Calculated properties

When a Zn atom (bonded to 4 O; 3.54 Å from the defect) at interstitial H (charge +1; as a hydroxyl; nearest metals Ga at 2.3 Å, In at 2.5 Å, In at 2.8 Å, In at 3.1 Å and Zn at 3.2 Å) in amorphous InGaZnO4 cooled from the melt at 3 K/ps is calculated with HSE06 on r2SCAN geometries (remark: such values missed their lab check; a learned potential made the glass), the ⁶⁷Zn NQCC (C_Q) is -17.2 MHz.